DFT results

a learned potential, which relaxed it where DFT didn't gives Ta5NiH4 in P-4m2 a MLFF-relaxed volume of 11.08 Å³/atom, an energy of formation from structural optimisation using only a machine-learning force field of -0.097 eV per atom and an energy relative to competing phases after MLIP-only relaxation of 123 meV per atom.